DFT results

## SrRbSb (100) in No. 129, film thickness 8.4 Å
DFT-HSE06 results
E$_{vac}$ − E$_{VBM}$: 3.5 eV